Relaxed structures from a DFT study of Nb at the (11-23)[1-100] symmetric tilt grain boundary in hcp Ru

They can include metastable forms and reference structures, such as a clean host or a free molecule. Learned potentials proposed many of the starting structures, and made any amorphous part.

A periodic cell (1 Nb and 155 Ru atoms), relaxed in r2SCAN with the first 21 atoms held:
156
Lattice="7.0255 -5.8839 0 7.0255 5.8839 0 0 0 26.038" pbc="T T T"
Ru 4.684 -3.165 0
Ru 9.367 -3.165 0
Ru 7.025 2.719 0
Ru 1.209 0.243 0.578
Ru 5.892 0.243 0.578
Ru 10.576 0.243 0.578
Ru 6.915 -2.147 1.208
Ru 4.573 3.737 1.208
Ru 9.257 3.737 1.208
Ru 6.079 -4.632 1.687
Ru 3.737 1.252 1.687
Ru 8.42 1.252 1.687
Ru 7.972 -4.632 24.351
Ru 5.631 1.252 24.351
Ru 10.314 1.252 24.351
Ru 7.135 -2.147 24.83
Ru 4.794 3.737 24.83
Ru 9.478 3.737 24.83
Ru 3.475 0.243 25.46
Ru 8.159 0.243 25.46
Ru 12.842 0.243 25.46
Ru 4.517 -1.294 2.032
Ru 9.2 -1.291 2.031
Ru 6.858 4.593 2.035
Ru 8.4 -3.758 2.557
Ru 6.057 2.126 2.554
Ru 10.741 2.125 2.556
Ru 2.166 -0.334 3.078
Ru 6.849 -0.332 3.075
Ru 11.534 -0.333 3.078
Ru 6.059 -2.788 3.592
Ru 3.717 3.097 3.592
Ru 8.402 3.097 3.594
Ru 6.858 -5.278 4.071
Ru 4.516 0.605 4.075
Ru 9.201 0.606 4.072
Ru 3.723 -1.88 4.541
Ru 8.406 -1.876 4.538
Ru 6.065 4.004 4.545
Ru 2.157 1.54 5.027
Ru 6.842 1.538 5.033
Ru 11.528 1.538 5.031
Ru 1.385 -0.932 5.521
Ru 6.06 -0.928 5.519
Ru 10.752 -0.931 5.522
Ru 6.849 -3.406 6.013
Ru 4.513 2.472 6.013
Ru 9.191 2.473 6.018
Ru 3.719 -0.006 6.494
Ru 8.408 0.003 6.498
Ru 13.089 -0.007 6.503
Ru 4.51 -2.484 7.004
Ru 9.19 -2.48 6.992
Ru 6.848 3.398 6.991
Ru 1.379 0.921 7.479
Ru 6.066 0.91 7.499
Ru 10.747 0.918 7.491
Ru 2.157 -1.55 7.978
Ru 11.523 -1.551 7.98
Ru 6.844 -1.548 7.963
Ru 6.055 -4.038 8.463
Ru 3.72 1.875 8.459
Ru 8.402 1.864 8.463
Ru 4.499 -0.605 8.936
Ru 9.186 -0.621 8.942
Ru 6.856 5.265 8.941
Ru 8.412 -3.108 9.415
Ru 6.049 2.784 9.405
Ru 10.728 2.771 9.424
Ru 2.155 0.324 9.916
Ru 6.851 0.344 9.94
Ru 11.527 0.328 9.929
Nb 6.066 -2.142 10.508
Ru 10.741 -2.143 10.457
Ru 8.395 3.741 10.453
Ru 6.846 -4.653 11.03
Ru 4.511 1.28 10.971
Ru 9.201 1.273 10.996
Ru 8.449 -1.267 11.348
Ru 6.057 4.612 11.332
Ru 3.659 -1.22 11.356
Ru 4.546 -3.779 11.845
Ru 9.249 -3.754 11.808
Ru 6.908 2.151 11.812
Ru 1.251 -0.297 12.408
Ru 10.599 -0.293 12.428
Ru 5.87 -0.201 12.482
Ru 4.686 3.148 13.025
Ru 9.343 3.126 13.02
Ru 7.068 -2.711 13.088
Ru 3.468 -0.262 13.646
Ru 8.158 -0.242 13.599
Ru 12.859 -0.234 13.583
Ru 4.812 -3.717 14.247
Ru 9.477 -3.739 14.231
Ru 7.133 2.147 14.236
Ru 10.318 -1.256 14.711
Ru 5.638 -1.245 14.728
Ru 7.974 4.632 14.712
Ru 7.192 -4.589 15.069
Ru 4.853 1.29 15.067
Ru 9.538 1.289 15.062
Ru 3.308 -2.129 15.588
Ru 8.004 -2.126 15.602
Ru 5.656 3.758 15.59
Ru 2.514 0.332 16.116
Ru 7.206 0.337 16.113
Ru 11.887 0.335 16.101
Ru 5.652 -3.095 16.634
Ru 10.332 -3.096 16.623
Ru 7.993 2.79 16.619
Ru 4.849 -0.606 17.11
Ru 9.538 -0.607 17.105
Ru 7.193 5.275 17.107
Ru 7.987 -4.009 17.574
Ru 5.644 1.874 17.568
Ru 10.329 1.873 17.572
Ru 2.523 -1.543 18.062
Ru 7.208 -1.542 18.064
Ru 11.889 -1.543 18.059
Ru 3.297 0.927 18.558
Ru 7.983 0.927 18.556
Ru 12.664 0.925 18.554
Ru 4.856 -2.479 19.048
Ru 9.541 -2.478 19.047
Ru 7.198 3.406 19.044
Ru 0.963 0.001 19.536
Ru 5.647 0.002 19.537
Ru 10.331 0.001 19.535
Ru 7.197 -3.405 20.026
Ru 4.856 2.48 20.024
Ru 9.539 2.479 20.025
Ru 3.297 -0.926 20.515
Ru 7.982 -0.926 20.516
Ru 12.665 -0.927 20.514
Ru 2.523 1.544 21.011
Ru 7.207 1.544 21.01
Ru 11.891 1.543 21.01
Ru 5.644 -1.872 21.503
Ru 10.328 -1.872 21.502
Ru 7.986 4.011 21.502
Ru 7.192 -5.275 21.963
Ru 4.85 0.609 21.964
Ru 9.535 0.609 21.963
Ru 7.991 -2.785 22.446
Ru 5.649 3.099 22.446
Ru 10.333 3.099 22.446
Ru 2.519 -0.332 22.96
Ru 7.203 -0.331 22.961
Ru 11.887 -0.331 22.96
Ru 5.651 -3.756 23.482
Ru 3.31 2.127 23.482
Ru 7.994 2.128 23.482
Ru 4.852 -1.292 24.011
Ru 9.535 -1.292 24.01
Ru 7.194 4.592 24.01

A periodic cell (1 Nb and 155 Ru atoms), relaxed in r2SCAN with the first 21 atoms held:
156
Lattice="7.0255 -5.8839 0 7.0255 5.8839 0 0 0 26.038" pbc="T T T"
Ru 4.684 -3.165 0
Ru 9.367 -3.165 0
Ru 7.025 2.719 0
Ru 1.209 0.243 0.578
Ru 5.892 0.243 0.578
Ru 10.576 0.243 0.578
Ru 6.915 -2.147 1.208
Ru 4.573 3.737 1.208
Ru 9.257 3.737 1.208
Ru 6.079 -4.632 1.687
Ru 3.737 1.252 1.687
Ru 8.42 1.252 1.687
Ru 7.972 -4.632 24.351
Ru 5.631 1.252 24.351
Ru 10.314 1.252 24.351
Ru 7.135 -2.147 24.83
Ru 4.794 3.737 24.83
Ru 9.478 3.737 24.83
Ru 3.475 0.243 25.46
Ru 8.159 0.243 25.46
Ru 12.842 0.243 25.46
Ru 4.518 -1.293 2.031
Ru 9.201 -1.292 2.028
Ru 6.857 4.593 2.032
Ru 8.399 -3.758 2.555
Ru 6.057 2.127 2.558
Ru 10.742 2.127 2.559
Ru 2.165 -0.332 3.075
Ru 6.847 -0.331 3.079
Ru 11.534 -0.331 3.075
Ru 6.06 -2.788 3.595
Ru 3.716 3.1 3.594
Ru 8.401 3.095 3.6
Ru 6.858 -5.279 4.077
Ru 4.512 0.61 4.075
Ru 9.198 0.608 4.08
Ru 3.722 -1.879 4.535
Ru 8.398 -1.875 4.53
Ru 6.065 4.005 4.537
Ru 2.158 1.542 5.027
Ru 6.847 1.536 5.03
Ru 11.526 1.537 5.033
Ru 1.385 -0.935 5.523
Ru 6.067 -0.93 5.515
Ru 10.758 -0.925 5.521
Ru 6.851 -3.407 6.026
Ru 4.508 2.482 6.015
Ru 9.188 2.474 6.014
Ru 3.716 0.002 6.509
Ru 8.401 -0.01 6.522
Ru 13.084 -0.004 6.511
Ru 4.504 -2.478 6.995
Ru 9.201 -2.476 6.977
Ru 6.846 3.401 7.001
Ru 1.373 0.899 7.468
Ru 6.066 0.932 7.478
Ru 10.746 0.925 7.479
Ru 2.155 -1.55 7.988
Ru 11.51 -1.551 7.991
Ru 6.825 -1.539 7.971
Ru 6.036 -4.034 8.468
Ru 3.747 1.857 8.482
Ru 8.392 1.879 8.469
Ru 4.512 -0.615 8.944
Ru 9.199 -0.579 8.946
Ru 6.855 5.272 8.946
Ru 3.712 -3.1 9.422
Nb 8.386 -3.107 9.435
Ru 6.047 2.782 9.431
Ru 2.165 0.284 9.94
Ru 6.844 0.316 9.931
Ru 11.527 0.319 9.941
Ru 6.026 -2.122 10.485
Ru 10.752 -2.138 10.485
Ru 8.386 3.735 10.469
Ru 6.814 -4.633 11.035
Ru 4.499 1.276 10.998
Ru 9.198 1.285 10.98
Ru 6.067 4.616 11.346
Ru 3.71 -1.26 11.354
Ru 8.377 -1.237 11.367
Ru 4.547 -3.74 11.815
Ru 9.241 -3.75 11.849
Ru 6.913 2.13 11.816
Ru 1.221 -0.273 12.419
Ru 5.909 -0.272 12.414
Ru 10.573 -0.253 12.438
Ru 7.012 -2.752 13.017
Ru 4.699 3.146 13.047
Ru 9.358 3.136 13.028
Ru 3.474 -0.252 13.622
Ru 12.836 -0.256 13.618
Ru 8.14 -0.253 13.654
Ru 4.793 -3.739 14.233
Ru 7.129 2.15 14.237
Ru 9.503 -3.726 14.255
Ru 5.644 -1.25 14.707
Ru 10.329 -1.243 14.712
Ru 7.983 4.634 14.707
Ru 7.199 -4.595 15.055
Ru 4.85 1.291 15.071
Ru 9.538 1.292 15.067
Ru 3.315 -2.127 15.587
Ru 7.998 -2.13 15.588
Ru 5.655 3.757 15.593
Ru 2.519 0.329 16.112
Ru 7.206 0.328 16.111
Ru 11.891 0.333 16.111
Ru 5.655 -3.095 16.618
Ru 10.336 -3.096 16.629
Ru 7.993 2.789 16.622
Ru 4.854 -0.609 17.104
Ru 9.537 -0.606 17.107
Ru 7.195 5.277 17.104
Ru 7.987 -4.012 17.568
Ru 5.647 1.873 17.57
Ru 10.329 1.873 17.566
Ru 2.525 -1.543 18.06
Ru 7.208 -1.543 18.06
Ru 11.893 -1.542 18.063
Ru 3.3 0.926 18.556
Ru 7.983 0.928 18.556
Ru 12.667 0.927 18.555
Ru 4.859 -2.479 19.043
Ru 9.541 -2.479 19.046
Ru 7.2 3.405 19.044
Ru 0.965 0.002 19.535
Ru 5.648 0.001 19.535
Ru 10.333 0.001 19.535
Ru 7.198 -3.405 20.024
Ru 4.856 2.479 20.025
Ru 9.541 2.48 20.024
Ru 3.299 -0.928 20.513
Ru 7.982 -0.927 20.514
Ru 12.666 -0.927 20.514
Ru 2.524 1.543 21.01
Ru 7.208 1.543 21.009
Ru 11.892 1.543 21.009
Ru 5.645 -1.873 21.501
Ru 10.329 -1.872 21.502
Ru 7.987 4.011 21.502
Ru 7.194 -5.276 21.962
Ru 4.851 0.609 21.962
Ru 9.535 0.609 21.962
Ru 7.992 -2.784 22.446
Ru 5.65 3.1 22.445
Ru 10.334 3.099 22.445
Ru 2.52 -0.331 22.96
Ru 7.204 -0.331 22.96
Ru 11.888 -0.331 22.96
Ru 5.652 -3.757 23.481
Ru 3.31 2.127 23.481
Ru 7.994 2.128 23.482
Ru 4.852 -1.292 24.01
Ru 9.535 -1.292 24.011
Ru 7.194 4.592 24.01

A slab (1 Nb and 155 Ru atoms, net moment 1.1 μB), relaxed in r2SCAN with the first 21 atoms held:
156
Lattice="7.0255 -5.8839 0 7.0255 5.8839 0 0 0 37.92" pbc="T T F"
Ru 7.97 -4.627 17.519
Ru 5.629 1.257 17.519
Ru 10.313 1.257 17.519
Ru 7.13 -2.144 17.993
Ru 4.789 3.74 17.993
Ru 9.473 3.74 17.993
Ru 3.472 0.247 18.628
Ru 8.156 0.247 18.628
Ru 12.84 0.247 18.628
Ru 4.683 -3.158 19.201
Ru 9.366 -3.158 19.201
Ru 7.024 2.726 19.201
Ru 1.205 0.25 19.782
Ru 5.889 0.25 19.782
Ru 10.573 0.25 19.782
Ru 6.915 -2.14 20.409
Ru 4.573 3.744 20.409
Ru 9.257 3.744 20.409
Ru 6.074 -4.626 20.891
Ru 3.732 1.258 20.891
Ru 8.415 1.258 20.891
Nb 7.252 -2.689 6.451
Ru 4.858 3.131 6.49
Ru 9.533 3.113 6.499
Ru 3.279 -0.31 6.936
Ru 8.003 -0.269 6.902
Ru 12.634 -0.313 6.945
Ru 4.84 -3.719 7.35
Ru 9.583 -3.695 7.356
Ru 7.211 2.223 7.359
Ru 5.598 -1.224 7.791
Ru 10.269 -1.213 7.764
Ru 7.948 4.675 7.772
Ru 7.209 -4.621 8.229
Ru 4.893 1.265 8.259
Ru 9.556 1.286 8.296
Ru 7.983 -2.152 8.786
Ru 3.308 -2.144 8.794
Ru 5.648 3.718 8.801
Ru 2.502 0.33 9.249
Ru 7.186 0.324 9.237
Ru 11.863 0.316 9.258
Ru 5.635 -3.088 9.722
Ru 10.32 -3.072 9.741
Ru 7.973 2.814 9.746
Ru 9.554 -0.595 10.244
Ru 7.204 5.277 10.242
Ru 4.873 -0.605 10.253
Ru 7.969 -4.01 10.734
Ru 5.632 1.868 10.745
Ru 10.317 1.869 10.752
Ru 2.514 -1.546 11.23
Ru 7.185 -1.535 11.235
Ru 11.876 -1.547 11.232
Ru 3.294 0.929 11.701
Ru 7.98 0.932 11.701
Ru 12.669 0.924 11.704
Ru 4.858 -2.477 12.196
Ru 9.537 -2.476 12.196
Ru 7.197 3.409 12.19
Ru 0.956 0.012 12.697
Ru 5.64 0.011 12.698
Ru 10.324 0.012 12.703
Ru 7.193 -3.398 13.186
Ru 4.85 2.481 13.188
Ru 9.536 2.483 13.185
Ru 3.294 -0.926 13.672
Ru 7.979 -0.925 13.674
Ru 12.662 -0.923 13.673
Ru 2.521 1.546 14.16
Ru 7.202 1.544 14.165
Ru 11.887 1.546 14.162
Ru 5.639 -1.875 14.659
Ru 10.322 -1.873 14.659
Ru 7.98 4.012 14.658
Ru 7.19 -5.271 15.128
Ru 4.847 0.613 15.128
Ru 9.53 0.612 15.128
Ru 7.988 -2.779 15.605
Ru 5.646 3.105 15.607
Ru 10.329 3.106 15.606
Ru 2.513 -0.326 16.123
Ru 7.196 -0.327 16.122
Ru 11.88 -0.326 16.123
Ru 5.647 -3.753 16.64
Ru 3.306 2.13 16.642
Ru 7.989 2.132 16.642
Ru 4.847 -1.287 17.171
Ru 9.532 -1.286 17.17
Ru 7.191 4.599 17.172
Ru 4.514 -1.284 21.236
Ru 9.197 -1.284 21.236
Ru 6.855 4.6 21.235
Ru 8.396 -3.751 21.764
Ru 6.054 2.133 21.764
Ru 10.738 2.133 21.764
Ru 2.165 -0.325 22.285
Ru 6.849 -0.325 22.285
Ru 11.532 -0.325 22.285
Ru 6.061 -2.779 22.797
Ru 3.719 3.105 22.797
Ru 8.402 3.105 22.797
Ru 6.857 -5.274 23.284
Ru 4.515 0.61 23.284
Ru 9.199 0.61 23.284
Ru 3.724 -1.869 23.748
Ru 8.408 -1.869 23.748
Ru 6.066 4.015 23.748
Ru 2.16 1.55 24.238
Ru 6.844 1.55 24.238
Ru 11.527 1.55 24.238
Ru 1.384 -0.917 24.731
Ru 6.068 -0.917 24.731
Ru 10.752 -0.917 24.731
Ru 6.853 -3.392 25.218
Ru 4.511 2.492 25.218
Ru 9.194 2.492 25.218
Ru 3.724 0.007 25.717
Ru 8.407 0.007 25.717
Ru 13.091 0.007 25.717
Ru 4.51 -2.477 26.213
Ru 9.194 -2.477 26.213
Ru 6.852 3.407 26.213
Ru 1.381 0.932 26.687
Ru 6.065 0.932 26.687
Ru 10.748 0.932 26.687
Ru 2.16 -1.534 27.176
Ru 6.843 -1.534 27.176
Ru 11.527 -1.534 27.176
Ru 6.079 -4.006 27.674
Ru 3.737 1.878 27.674
Ru 8.421 1.878 27.674
Ru 4.506 -0.596 28.173
Ru 9.189 -0.596 28.173
Ru 6.848 5.287 28.173
Ru 3.713 -3.075 28.661
Ru 8.397 -3.075 28.661
Ru 6.055 2.809 28.661
Ru 2.178 0.325 29.123
Ru 6.861 0.325 29.123
Ru 11.545 0.325 29.123
Ru 6.091 -2.137 29.664
Ru 10.775 -2.137 29.664
Ru 8.433 3.747 29.664
Ru 6.817 -4.616 30.136
Ru 4.475 1.268 30.136
Ru 9.158 1.268 30.136
Ru 3.74 -1.195 30.556
Ru 8.424 -1.195 30.556
Ru 6.082 4.689 30.556
Ru 4.489 -3.706 30.973
Ru 9.173 -3.706 30.973
Ru 6.831 2.178 30.973
Ru 1.385 -0.274 31.426
Ru 6.068 -0.274 31.426
Ru 10.752 -0.274 31.426

A slab (1 Nb and 156 Ru atoms, net moment 2.1 μB), relaxed in r2SCAN with the first 21 atoms held:
157
Lattice="7.0255 -5.8839 0 7.0255 5.8839 0 0 0 37.92" pbc="T T F"
Ru 7.97 -4.627 17.519
Ru 5.629 1.257 17.519
Ru 10.313 1.257 17.519
Ru 7.13 -2.144 17.993
Ru 4.789 3.74 17.993
Ru 9.473 3.74 17.993
Ru 3.472 0.247 18.628
Ru 8.156 0.247 18.628
Ru 12.84 0.247 18.628
Ru 4.683 -3.158 19.201
Ru 9.366 -3.158 19.201
Ru 7.024 2.726 19.201
Ru 1.205 0.25 19.782
Ru 5.889 0.25 19.782
Ru 10.573 0.25 19.782
Ru 6.915 -2.14 20.409
Ru 4.573 3.744 20.409
Ru 9.257 3.744 20.409
Ru 6.074 -4.626 20.891
Ru 3.732 1.258 20.891
Ru 8.415 1.258 20.891
Nb 7.91 -5.127 5.962
Ru 7.172 -2.729 6.438
Ru 4.858 3.139 6.488
Ru 9.549 3.071 6.466
Ru 3.27 -0.324 6.918
Ru 7.962 -0.293 6.93
Ru 12.659 -0.337 6.892
Ru 4.885 -3.673 7.33
Ru 9.57 -3.706 7.31
Ru 7.202 2.2 7.36
Ru 7.973 4.668 7.746
Ru 5.617 -1.195 7.817
Ru 10.249 -1.216 7.77
Ru 4.867 1.263 8.242
Ru 7.19 -4.633 8.298
Ru 9.558 1.27 8.282
Ru 3.302 -2.17 8.765
Ru 7.991 -2.16 8.776
Ru 5.645 3.731 8.79
Ru 2.513 0.312 9.239
Ru 11.87 0.34 9.238
Ru 7.187 0.326 9.253
Ru 5.622 -3.053 9.745
Ru 10.315 -3.071 9.757
Ru 7.976 2.794 9.76
Ru 4.857 -0.595 10.249
Ru 9.544 -0.612 10.237
Ru 7.21 5.277 10.24
Ru 5.63 1.869 10.741
Ru 10.32 1.865 10.742
Ru 7.99 -4.006 10.761
Ru 2.508 -1.548 11.223
Ru 7.197 -1.543 11.23
Ru 11.882 -1.542 11.221
Ru 3.293 0.93 11.701
Ru 7.98 0.929 11.699
Ru 12.667 0.929 11.696
Ru 4.855 -2.472 12.202
Ru 9.54 -2.466 12.208
Ru 7.196 3.402 12.201
Ru 0.955 0.01 12.699
Ru 5.637 0.01 12.694
Ru 10.327 0.01 12.695
Ru 7.191 -3.401 13.19
Ru 4.85 2.484 13.187
Ru 9.533 2.481 13.185
Ru 3.291 -0.926 13.67
Ru 7.979 -0.928 13.672
Ru 12.661 -0.925 13.668
Ru 2.52 1.545 14.164
Ru 7.205 1.543 14.161
Ru 11.888 1.547 14.161
Ru 5.639 -1.872 14.66
Ru 10.323 -1.873 14.662
Ru 7.98 4.015 14.664
Ru 7.188 -5.273 15.126
Ru 4.846 0.612 15.126
Ru 9.53 0.613 15.126
Ru 7.987 -2.78 15.609
Ru 5.647 3.104 15.607
Ru 10.33 3.107 15.607
Ru 2.513 -0.328 16.121
Ru 7.197 -0.326 16.122
Ru 11.881 -0.326 16.123
Ru 5.647 -3.753 16.641
Ru 3.306 2.131 16.642
Ru 7.989 2.132 16.643
Ru 4.849 -1.285 17.172
Ru 9.532 -1.285 17.172
Ru 7.189 4.596 17.171
Ru 4.514 -1.284 21.235
Ru 9.197 -1.284 21.235
Ru 6.855 4.6 21.236
Ru 8.397 -3.751 21.764
Ru 6.054 2.133 21.764
Ru 10.738 2.133 21.764
Ru 2.165 -0.325 22.285
Ru 6.849 -0.325 22.285
Ru 11.533 -0.325 22.285
Ru 6.061 -2.779 22.797
Ru 3.718 3.105 22.797
Ru 8.402 3.105 22.797
Ru 6.857 -5.274 23.283
Ru 4.515 0.61 23.284
Ru 9.199 0.61 23.283
Ru 3.724 -1.869 23.748
Ru 8.408 -1.869 23.748
Ru 6.066 4.015 23.748
Ru 2.16 1.55 24.238
Ru 6.844 1.55 24.238
Ru 11.527 1.55 24.238
Ru 1.385 -0.917 24.731
Ru 6.068 -0.917 24.731
Ru 10.752 -0.917 24.731
Ru 6.853 -3.392 25.218
Ru 4.511 2.492 25.218
Ru 9.195 2.492 25.218
Ru 3.724 0.007 25.717
Ru 8.407 0.007 25.717
Ru 13.091 0.007 25.717
Ru 4.51 -2.477 26.213
Ru 9.194 -2.477 26.213
Ru 6.852 3.407 26.213
Ru 1.381 0.932 26.687
Ru 6.065 0.932 26.687
Ru 10.748 0.932 26.687
Ru 2.16 -1.534 27.176
Ru 6.843 -1.534 27.176
Ru 11.527 -1.534 27.176
Ru 6.079 -4.006 27.674
Ru 3.737 1.878 27.674
Ru 8.421 1.878 27.674
Ru 4.506 -0.597 28.173
Ru 9.189 -0.596 28.172
Ru 6.848 5.287 28.172
Ru 3.713 -3.075 28.661
Ru 8.397 -3.075 28.661
Ru 6.055 2.809 28.661
Ru 2.178 0.325 29.123
Ru 6.861 0.325 29.123
Ru 11.545 0.325 29.123
Ru 6.091 -2.137 29.664
Ru 10.775 -2.137 29.663
Ru 8.433 3.747 29.664
Ru 6.817 -4.616 30.136
Ru 4.475 1.268 30.136
Ru 9.159 1.268 30.136
Ru 3.74 -1.195 30.556
Ru 8.424 -1.195 30.556
Ru 6.082 4.689 30.556
Ru 4.489 -3.706 30.973
Ru 9.173 -3.706 30.973
Ru 6.831 2.178 30.973
Ru 1.385 -0.274 31.426
Ru 6.068 -0.274 31.426
Ru 10.752 -0.274 31.426

A slab (1 Nb and 155 Ru atoms, net moment 1.4 μB), relaxed in r2SCAN with the first 21 atoms held:
156
Lattice="7.0255 -5.8839 0 7.0255 5.8839 0 0 0 37.92" pbc="T T F"
Ru 7.97 -4.627 17.519
Ru 5.629 1.257 17.519
Ru 10.313 1.257 17.519
Ru 7.13 -2.144 17.993
Ru 4.789 3.74 17.993
Ru 9.473 3.74 17.993
Ru 3.472 0.247 18.628
Ru 8.156 0.247 18.628
Ru 12.84 0.247 18.628
Ru 4.683 -3.158 19.201
Ru 9.366 -3.158 19.201
Ru 7.024 2.726 19.201
Ru 1.205 0.25 19.782
Ru 5.889 0.25 19.782
Ru 10.573 0.25 19.782
Ru 6.915 -2.14 20.409
Ru 4.573 3.744 20.409
Ru 9.257 3.744 20.409
Ru 6.074 -4.626 20.891
Ru 3.732 1.258 20.891
Ru 8.415 1.258 20.891
Ru 7.197 -2.757 6.491
Ru 4.855 3.127 6.491
Ru 9.539 3.127 6.491
Ru 3.278 -0.302 6.943
Ru 7.962 -0.302 6.943
Ru 12.645 -0.302 6.943
Ru 4.871 -3.678 7.36
Ru 9.555 -3.678 7.36
Ru 7.213 2.206 7.36
Ru 5.604 -1.213 7.781
Ru 10.288 -1.213 7.781
Ru 7.946 4.671 7.781
Ru 7.219 -4.616 8.257
Ru 4.878 1.268 8.257
Ru 9.561 1.268 8.257
Ru 3.307 -2.156 8.791
Ru 7.99 -2.156 8.791
Ru 5.649 3.727 8.791
Ru 2.5 0.327 9.254
Ru 7.184 0.327 9.254
Ru 11.867 0.327 9.254
Ru 5.635 -3.075 9.743
Ru 10.319 -3.075 9.743
Ru 7.977 2.809 9.743
Ru 4.867 -0.603 10.242
Ru 9.55 -0.603 10.242
Ru 7.208 5.281 10.242
Ru 7.973 -4.014 10.745
Ru 5.631 1.87 10.745
Ru 10.315 1.87 10.745
Ru 2.511 -1.544 11.229
Ru 7.194 -1.544 11.229
Ru 11.878 -1.544 11.229
Ru 3.299 0.928 11.701
Ru 7.982 0.928 11.701
Ru 12.666 0.928 11.701
Ru 4.856 -2.476 12.199
Ru 9.539 -2.476 12.199
Ru 7.197 3.408 12.199
Ru 0.956 0.012 12.697
Ru 5.64 0.012 12.697
Ru 10.324 0.012 12.697
Ru 7.192 -3.4 13.188
Ru 4.85 2.484 13.188
Ru 9.534 2.484 13.188
Ru 3.294 -0.925 13.672
Ru 7.978 -0.926 13.672
Ru 12.661 -0.925 13.672
Ru 2.52 1.545 14.162
Ru 7.204 1.545 14.162
Ru 11.887 1.546 14.162
Ru 5.639 -1.873 14.659
Ru 10.322 -1.873 14.659
Ru 7.981 4.011 14.659
Ru 7.189 -5.273 15.127
Ru 4.847 0.611 15.128
Ru 9.531 0.611 15.128
Ru 7.988 -2.779 15.607
Ru 5.646 3.105 15.607
Ru 10.33 3.105 15.607
Ru 2.513 -0.327 16.122
Ru 7.196 -0.326 16.122
Ru 11.88 -0.327 16.122
Ru 5.647 -3.752 16.642
Ru 3.305 2.131 16.642
Ru 7.989 2.131 16.642
Ru 4.848 -1.285 17.17
Ru 9.532 -1.286 17.171
Ru 7.19 4.598 17.171
Ru 4.515 -1.285 21.235
Ru 9.198 -1.284 21.235
Ru 6.855 4.601 21.234
Ru 8.397 -3.751 21.765
Ru 6.055 2.134 21.765
Ru 10.738 2.133 21.764
Ru 2.164 -0.325 22.285
Ru 6.849 -0.325 22.285
Ru 11.531 -0.324 22.285
Ru 6.06 -2.777 22.797
Ru 3.719 3.104 22.798
Ru 8.402 3.108 22.798
Ru 6.856 -5.273 23.285
Ru 4.516 0.61 23.283
Ru 9.2 0.61 23.283
Ru 3.723 -1.867 23.747
Ru 8.407 -1.869 23.745
Ru 6.066 4.015 23.747
Ru 11.529 1.548 24.237
Ru 2.16 1.551 24.239
Ru 6.844 1.55 24.239
Ru 1.384 -0.915 24.728
Ru 6.069 -0.917 24.729
Ru 10.751 -0.921 24.733
Ru 6.855 -3.39 25.22
Ru 4.509 2.49 25.221
Ru 9.194 2.488 25.226
Ru 3.722 0.005 25.716
Ru 8.406 0.005 25.721
Ru 13.094 0.009 25.717
Ru 4.513 -2.477 26.209
Ru 9.197 -2.469 26.21
Ru 6.853 3.406 26.209
Ru 1.383 0.935 26.695
Ru 6.066 0.927 26.686
Ru 10.746 0.931 26.685
Ru 2.157 -1.538 27.173
Ru 6.843 -1.53 27.175
Ru 11.524 -1.534 27.166
Ru 6.081 -4.001 27.681
Ru 3.732 1.876 27.686
Ru 8.421 1.88 27.675
Ru 4.512 -0.601 28.172
Ru 9.186 -0.603 28.183
Ru 6.844 5.29 28.177
Ru 3.721 -3.074 28.661
Ru 8.405 -3.094 28.699
Ru 6.055 2.814 28.652
Ru 2.196 0.301 29.105
Ru 6.872 0.319 29.105
Ru 11.54 0.342 29.108
Ru 10.771 -2.139 29.647
Ru 6.105 -2.14 29.675
Ru 8.429 3.748 29.658
Ru 6.775 -4.634 30.148
Ru 4.485 1.254 30.135
Ru 9.161 1.294 30.13
Ru 3.734 -1.193 30.564
Ru 8.426 -1.155 30.591
Ru 6.05 4.674 30.561
Ru 4.489 -3.705 30.981
Ru 6.834 2.173 30.963
Nb 9.236 -3.722 31.104
Ru 6.093 -0.271 31.429
Ru 10.745 -0.266 31.409
Ru 1.383 -0.242 31.429
